Simulation summary

Compound, Case, Functional, Remark, Base-10 logarithm of the forward reaction rate constant in s⁻¹ at 200 °C, Base-10 logarithm of the forward reaction rate constant in s⁻¹ at 300 °C, Base-10 logarithm of the forward reaction rate constant in s⁻¹ at 400 °C, "log10(s_r) at 300 °C, with s_r the reactive sticking coefficient without blocking by the layer"
reaction Rh(EtCp)(cod)* → Rh(cyclo[CCH2CH2CHCHCH2CH2CH])(EtCp)* + H* on Rh(211) precovered with 7.9 O per nm², "1.78 nm² cell, cod: 1,5-cyclooctadiene", harmonic transition-state theory on optB88-vdW//rev-vdW-DF2, "the same calculation in rev-vdW-DF2 missed its lab check on clean surfaces' barriers; the layer rearranges into a higher form than its reference, and a lower one may exist; may be too fast, as any rise to the separated fragments isn't counted", 3.1, 4.7, 5.8, 0.0